First-principles data

crystal  symmetry  system  expt.  theory  result
MoW$_2$TaS$_8$  #187  +1% biaxial strain in the (0001) plane, other dimensions held  -  DFT (LDA)  near-Fermi-level density of states (DOS, window half-width ≈ 0.4 eV) 0.176 states/eV per atom
NbZrSi2O8  I-4m2  +3% biaxial strain in the (110) plane, other dimensions held  -  DFT (PBEsol)  near-Fermi-level density of states (DOS, window half-width ≈ 0.4 eV) 0.265 states/eV per atom; mean in-plane stress σ$_∥$ (positive = tensile) 14.12 GPa
LaMn2Li3  P6/mmm  +2.4% uniaxial strain along [1-100]  -  DFT (r2SCAN)  near-Fermi-level density of states (DOS, window half-width ≈ 0.4 eV) 0.530 states/eV per atom; largest single-site spin moment (m$_{max}$) 3.862 Bohr magnetons
In$_8$AuCuMn$_2$  #89  -  -  DFT (PBE)  near-Fermi-level density of states (DOS, window half-width ≈ 0.4 eV) 0.531 states/eV per atom; spin polarisation near the Fermi level 1.68 %; largest single-site spin moment (m$_{max}$) 3.239 Bohr magnetons
Al$_4$Cu$_{11}$Ag  #115  at 3 GPa  -  PBEsol+D3(BJ)  near-Fermi-level density of states (DOS, window half-width ≈ 0.4 eV) 0.296 states/eV per atom
MoZrTi$_2$S$_8$  #12  -  -  DFT (PBE)  near-Fermi-level density of states (DOS, window half-width ≈ 0.4 eV) 0.405 states/eV per atom
Au$_3$Ba$_2$Sb$_3$O$_8$  #155  at 2.5 GPa  -  DFT (PBE)  near-Fermi-level density of states (DOS, window half-width ≈ 0.4 eV) 0.371 states/eV per atom
NiPtFeMn  #47  +1.2% biaxial strain in the (001) plane  -  DFT (LDA)  near-Fermi-level density of states (DOS, window half-width ≈ 0.4 eV) 1.108 states/eV per atom; largest single-site spin moment (m$_{max}$) 2.754 Bohr magnetons; ΔE vs. the undeformed cell 3.165 meV per atom; mean in-plane stress σ$_∥$ (positive = tensile) 3.550 GPa
Mn$_2$Nb  #194  -  -  DFT (PBEsol)  near-Fermi-level density of states (DOS, window half-width ≈ 0.4 eV) 1.449 states/eV per atom
SnMn$_3$N  #166  +1.5% biaxial strain in the (0001) plane  unstrained SnMn3N (T1 tetragonal (c/a > 1)): ordered moment = 3.5 μB (for Mn, Mn(III) site, approximate, preliminary data, neutron diffraction)  WC  near-Fermi-level density of states (DOS, window half-width ≈ 0.4 eV) 0.719 states/eV per atom; largest single-site spin moment (m$_{max}$) 2.577 Bohr magnetons
YInGaP3  C2/m  -  -  DFT (PBEsol)  near-Fermi-level density of states (DOS, window half-width ≈ 0.4 eV) 0.340 states/eV per atom